DFT results

PBE run on (100)-oriented TiPdSi2 surface [Pmn21, No. 31], thickness t = 5.9 Å finished: density of states within about 0.2 eV of the Fermi level = 0.680 states/eV per atom
optB88-vdW run on ordered MoAs0.5P1.5 [Cm, No. 8] finished: density of states within about 0.4 eV of the Fermi level = 0.327 states/eV per atom
PBE+D3(BJ) run on ordered Cd0.25Hg0.75Br2 [Pmm2, No. 25] finished: volume = 33.2 Å³ per atom
HSE06@PBE run on ordered Hf0.5Zr0.5O2 [I41/a, No. 88] finished: computed band gap = 6.25 eV